Compound	Symmetry	Case	Functional	Remark	Result
tetragonal AuCu8(101) surface	No. 139	9.9 Å film	HSE06	-	work function 4.26 eV
ScFe2CP	Cmcm	Mn substituting for Sc, 1 in 6	r2SCAN	doubtful: the cells may be in different spin or electronic states, so their differences needn't come from the stated change	lattice constant a 3.471 angstrom; unit cell dimension b 10.38 angstrom; lattice constant c 6.478 angstrom; average nearest-neighbor distance at the 4-coordinate dopant site 2.342 angstrom; relative variation of the volume per atom 1.445 %
monoclinic Zn6S5Se	No. 6	-	r2SCAN	-	lattice constant a 6.656 angstrom; unit cell dimension b 3.843 angstrom; lattice constant c 9.414 angstrom
tetragonal Fe2PtNi(100) surface	No. 139	5.5 Å film	HSE06	-	calculated band gap 0.00 eV